When TiTaCu2 [Fm-3m, No. 225] is calculated with r²SCAN, the volume per atom is 15 Å³ per atom.

We ran PBE on ordered W0.5Mo0.5O3 [P4/mmm, No. 123] (at a pressure of 6 GPa) and found that its volume per atom is 14 Å³ per atom.